Calculated properties

- Ag3US4 (P2/c): DFT-r2SCAN Ag 4d PDOS per atom integrated over occupied states 9.8, occupied Ag 4d band center relative to the valence band maximum -3.76 eV, U 6d PDOS per atom integrated over occupied states 2.6, U 5f PDOS per atom integrated over occupied states 2.9, occupied U 5f band center relative to the valence band maximum -1.55 eV, S 3p PDOS per atom integrated over occupied states 4.6
- Ca$_{2}$AgZn$_{2}$P$_{3}$ (No. 194): DFT-r2SCAN Ag 4d PDOS per atom integrated over occupied states 9.8, occupied Ag 4d band centre relative to E$_{F}$ -6.09 eV, Zn 3d PDOS per atom integrated over occupied states 10, occupied Zn 3d band centre relative to E$_{F}$ -8.26 eV, P 3p PDOS per atom integrated over occupied states 4.8, occupied P 3p band centre relative to E$_{F}$ -3.60 eV
- NbRh$_{3}$In$_{2}$ (No. 123): DFT-r2SCAN Nb 4d PDOS per atom integrated over occupied states 4.0, occupied Nb 4d band centre relative to E$_{F}$ -2.66 eV, Rh 4d PDOS per atom integrated over occupied states 8.4, occupied Rh 4d band centre relative to E$_{F}$ -2.67 eV, In 5s PDOS per atom integrated over occupied states 1.0, occupied In 5s band centre relative to E$_{F}$ -6.91 eV
- Sr$_{2}$Pt$_{7}$In$_{12}$ (No. 174): DFT-r2SCAN Pt 5d PDOS per atom integrated over occupied states 9.1, occupied Pt 5d band centre relative to E$_{F}$ -3.38 eV, In 5s PDOS per atom integrated over occupied states 1.1, occupied In 5s band centre relative to E$_{F}$ -5.92 eV, In 5p PDOS per atom integrated over occupied states 2.1, occupied In 5p band centre relative to E$_{F}$ -3.67 eV
- Sc$_{2}$CoSb (No. 11): DFT-r2SCAN Sb 5p PDOS per atom integrated over occupied states 4.0, occupied Sb 5p band centre relative to E$_{F}$ -3.43 eV
- HfRhCuSn (No. 216): DFT-r2SCAN Sn 5s PDOS per atom integrated over occupied states 1.3, occupied Sn 5s band centre relative to E$_{F}$ -8.81 eV, Sn 5p PDOS per atom integrated over occupied states 3.1, occupied Sn 5p band centre relative to E$_{F}$ -3.94 eV
- Ti$_{3}$SnH (No. 221): DFT-r2SCAN Ti 3d PDOS per atom integrated over occupied states 3.0, occupied Ti 3d band centre relative to E$_{F}$ -1.42 eV, Sn 5s PDOS per atom integrated over occupied states 1.3, occupied Sn 5s band centre relative to E$_{F}$ -8.23 eV, Sn 5p PDOS per atom integrated over occupied states 3.4, occupied Sn 5p band centre relative to E$_{F}$ -3.08 eV
- Sc2CrHfS6 (R3): DFT-r2SCAN Sc 3d PDOS per atom integrated over occupied states 1.6, Cr 3d PDOS per atom integrated over occupied states 4.7, occupied Cr 3d band center relative to the valence band maximum -2.31 eV, Hf 5d PDOS per atom integrated over occupied states 2.6, S 3p PDOS per atom integrated over occupied states 4.8, occupied S 3p band center relative to the valence band maximum -3.72 eV
- Ni$_{2}$S$_{3}$ (No. 167): DFT-r2SCAN Ni 3d PDOS per atom integrated over occupied states 8.5, occupied Ni 3d band centre relative to E$_{F}$ -2.88 eV, S 3p PDOS per atom integrated over occupied states 4.5, occupied S 3p band centre relative to E$_{F}$ -4.15 eV
- Cu$_{4}$Au$_{3}$Ga (No. 71): DFT-r2SCAN Ga 4p PDOS per atom integrated over occupied states 2.5, occupied Ga 4p band centre relative to E$_{F}$ -4.57 eV
- Fe$_{7}$Pt$_{6}$ (No. 166): DFT-r2SCAN Fe 3d PDOS per atom integrated over occupied states 6.7, occupied Fe 3d band centre relative to E$_{F}$ -2.85 eV, Pt 5d PDOS per atom integrated over occupied states 9.1, occupied Pt 5d band centre relative to E$_{F}$ -3.40 eV
- FeNiB$_{2}$ (No. 38): DFT-r2SCAN Fe 3d PDOS per atom integrated over occupied states 6.8, occupied Fe 3d band centre relative to E$_{F}$ -2.96 eV, Ni 3d PDOS per atom integrated over occupied states 8.7, occupied Ni 3d band centre relative to E$_{F}$ -2.95 eV, B 2p PDOS per atom integrated over occupied states 2.7, occupied B 2p band centre relative to E$_{F}$ -5.79 eV
- CoAuSe$_{4}$ (No. 10): DFT-r2SCAN Co 3d PDOS per atom integrated over occupied states 7.7, occupied Co 3d band centre relative to E$_{F}$ -2.18 eV, Au 5d PDOS per atom integrated over occupied states 9.3, occupied Au 5d band centre relative to E$_{F}$ -5.11 eV, Se 4p PDOS per atom integrated over occupied states 4.3, occupied Se 4p band centre relative to E$_{F}$ -3.82 eV
- ScPt3Zn2 (P-3m1): DFT-r2SCAN Sc 3d PDOS per atom integrated over occupied states 1.9, occupied Sc 3d band centre relative to E$_{F}$ -3.35 eV, Pt 5d PDOS per atom integrated over occupied states 9.2, occupied Pt 5d band centre relative to E$_{F}$ -3.54 eV, Zn 3d PDOS per atom integrated over occupied states 10, occupied Zn 3d band centre relative to E$_{F}$ -7.46 eV
- Zr$_{8}$Ni$_{3}$Au (No. 21): DFT-r2SCAN Zr 4d PDOS per atom integrated over occupied states 3.1, occupied Zr 4d band centre relative to E$_{F}$ -1.50 eV, Ni 3d PDOS per atom integrated over occupied states 8.8, occupied Ni 3d band centre relative to E$_{F}$ -2.30 eV, Au 5d PDOS per atom integrated over occupied states 9.4, occupied Au 5d band centre relative to E$_{F}$ -5.96 eV
- C$_{12}$H$_{13}$N$_{3}$O$_{2}$S (No. 2): r²SCAN+rVV10 C 2p PDOS per atom integrated over occupied states 2.8, occupied C 2p band center relative to the valence band maximum -5.06 eV, H 1s PDOS per atom integrated over occupied states 0.6, occupied H 1s band center relative to the valence band maximum -6.14 eV, O 2p PDOS per atom integrated over occupied states 4.8, occupied O 2p band center relative to the valence band maximum -4.05 eV
- InPO4·2H2O (P21/c): DFT-r2SCAN P 3p PDOS per atom integrated over occupied states 1.0, occupied P 3p band center relative to the valence band maximum -4.51 eV, O 2p PDOS per atom integrated over occupied states 5.0, occupied O 2p band center relative to the valence band maximum -2.69 eV
- TlScIn2F6 (R-3): DFT-r2SCAN Tl 6s PDOS per atom integrated over occupied states 1.8, occupied Tl 6s band center relative to the valence band maximum -3.42 eV, Tl 6p PDOS per atom integrated over occupied states 0.6, occupied Tl 6p band center relative to the valence band maximum -2.93 eV, Sc 3d PDOS per atom integrated over occupied states 1.0, occupied Sc 3d band center relative to the valence band maximum -4.99 eV
- SiAs (No. 36): r²SCAN+rVV10 Si 3p PDOS per atom integrated over occupied states 2.6, As 4s PDOS per atom integrated over occupied states 1.7, occupied As 4s band center relative to the valence band maximum -10.32 eV, As 4p PDOS per atom integrated over occupied states 3.5, occupied As 4p band center relative to the valence band maximum -2.98 eV
- RhCu$_{3}$Al$_{6}$ (No. 58): DFT-r2SCAN Rh 4d PDOS per atom integrated over occupied states 8.6, occupied Rh 4d band centre relative to E$_{F}$ -3.62 eV, Cu 3d PDOS per atom integrated over occupied states 9.7, occupied Cu 3d band centre relative to E$_{F}$ -4.06 eV, Al 3p PDOS per atom integrated over occupied states 2.3, occupied Al 3p band centre relative to E$_{F}$ -4.12 eV
- RbTlAu2Se2 (Amm2): r²SCAN+rVV10 Rb 4p PDOS per atom integrated over occupied states 6.0, occupied Rb 4p band center relative to the valence band maximum -10.90 eV, Tl 6s PDOS per atom integrated over occupied states 1.9, occupied Tl 6s band center relative to the valence band maximum -4.91 eV, Tl 6p PDOS per atom integrated over occupied states 1.1, Au 5d PDOS per atom integrated over occupied states 9.6
- Fr$_{2}$RbH$_{3}$ (No. 139): r²SCAN+rVV10 Rb 4p PDOS per atom integrated over occupied states 6.0, occupied Rb 4p band center relative to the valence band maximum -11.01 eV, H 1s PDOS per atom integrated over occupied states 1.6, occupied H 1s band center relative to the valence band maximum -0.75 eV
- Cr4GeC2S (P-6m2): DFT-r2SCAN Cr 3d PDOS per atom integrated over occupied states 4.9, occupied Cr 3d band centre relative to E$_{F}$ -2.82 eV, Ge 4s PDOS per atom integrated over occupied states 1.5, occupied Ge 4s band centre relative to E$_{F}$ -8.79 eV, Ge 4p PDOS per atom integrated over occupied states 2.8, occupied Ge 4p band centre relative to E$_{F}$ -3.37 eV
- SrCaIrGa (No. 160): r²SCAN+rVV10 Ir 5d PDOS per atom integrated over occupied states 8.4, occupied Ir 5d band centre relative to E$_{F}$ -2.46 eV, Ga 4s PDOS per atom integrated over occupied states 1.5, occupied Ga 4s band centre relative to E$_{F}$ -6.90 eV, Ga 4p PDOS per atom integrated over occupied states 2.5, occupied Ga 4p band centre relative to E$_{F}$ -3.01 eV
- Sr2ScOsO6 (P21/c): DFT-r2SCAN Sc 3d PDOS per atom integrated over occupied states 1.3, occupied Sc 3d band center relative to the valence band maximum -4.24 eV, Os 5d PDOS per atom integrated over occupied states 5.2, occupied Os 5d band center relative to the valence band maximum -4.75 eV, O 2p PDOS per atom integrated over occupied states 5.1, occupied O 2p band center relative to the valence band maximum -3.77 eV
- Tl$_{3}$CeU$_{2}$Te$_{6}$ (No. 12): r²SCAN+rVV10 U 6d PDOS per atom integrated over occupied states 2.1, U 5f PDOS per atom integrated over occupied states 3.2, occupied U 5f band center relative to the valence band maximum -0.33 eV, Te 5s PDOS per atom integrated over occupied states 1.7, occupied Te 5s band center relative to the valence band maximum -11.18 eV, Te 5p PDOS per atom integrated over occupied states 4.4
- CsTlHfCl$_{6}$ (No. 163): r²SCAN+rVV10 Cs 5p PDOS per atom integrated over occupied states 6.0, occupied Cs 5p band center relative to the valence band maximum -6.17 eV, Tl 6s PDOS per atom integrated over occupied states 2.0, occupied Tl 6s band center relative to the valence band maximum -2.53 eV, Tl 6p PDOS per atom integrated over occupied states 0.7, Hf 5d PDOS per atom integrated over occupied states 2.4
- Ti4NbIn5 (P4/mmm): DFT-r2SCAN Ti 3d PDOS per atom integrated over occupied states 2.9, occupied Ti 3d band centre relative to E$_{F}$ -1.19 eV, Nb 4d PDOS per atom integrated over occupied states 4.3, occupied Nb 4d band centre relative to E$_{F}$ -2.10 eV, In 5s PDOS per atom integrated over occupied states 1.1, occupied In 5s band centre relative to E$_{F}$ -6.35 eV
- MnCrSnCl6 (Cc): r²SCAN+U+rVV10 Sn 5p PDOS per atom integrated over occupied states 1.3, Cl 3p PDOS per atom integrated over occupied states 5.5, occupied Cl 3p band center relative to the valence band maximum -3.79 eV
- Zr$_{2}$NbAl (No. 63): DFT-r2SCAN Zr 4d PDOS per atom integrated over occupied states 3.1, occupied Zr 4d band centre relative to E$_{F}$ -1.50 eV, Nb 4d PDOS per atom integrated over occupied states 4.4, occupied Nb 4d band centre relative to E$_{F}$ -1.24 eV, Al 3p PDOS per atom integrated over occupied states 2.3, occupied Al 3p band centre relative to E$_{F}$ -2.12 eV
- YMg$_{4}$Ag$_{2}$ (No. 136): DFT-r2SCAN Y 4d PDOS per atom integrated over occupied states 2.3, occupied Y 4d band centre relative to E$_{F}$ -1.56 eV, Ag 4d PDOS per atom integrated over occupied states 9.9, occupied Ag 4d band centre relative to E$_{F}$ -5.41 eV
- Cu$_{2}$SbF$_{8}$ (No. 12): r²SCAN+U F 2p PDOS per atom integrated over occupied states 5.6, occupied F 2p band centre relative to E$_{F}$ -6.15 eV